zinc-blende CdTe (space group F-43m), F on Te's site, charge -1, atom: Cd with 1 Cd at 2.78 Å, 3 Te at 2.98 to 3.19 Å and 1 F at 3.16 Å, 2.1 Å from the defect by DFT (r2SCAN) => ground-state Bader charge of Cd 0.42 e, defect-induced change in the Bader charge on cadmium -0.18 e